Simulation summary

crystal  symmetry  method  N(E$_F$) [per eV per atom]
BaPd$_4$SnAs$_2$  P4/mmm  r2SCAN meta-GGA  0.48
BiZr4N2S  P-6m2  r2SCAN meta-GGA  0.44
La$_3$Cu$_2$In$_7$  Cmmm  r2SCAN meta-GGA  0.54
ordered Sr$_{0.75}$Ca$_{0.25}$Si$_2$  R32  r2SCAN meta-GGA  0.15